Simulation summary

LaRh4Ge2 (P42/mnm), (100) surface, 11.6 Å film
functional: BEEF-vdW
remark: doubtful: it includes the strain energy of another functional's geometry
surface formation energy: 1.7 J/m^2